DFT results

formula & system & theory & remark & electromechanical coupling kt² [%] \\
\hline
wurtzite GaN with 16.7% B on the cation sublattice & (0001) layer biaxially strained by +2%, one Ga40B8N48 quasirandom cell, no configurational averaging & DFT (LDA) & not checked against measurements & 2.6 \\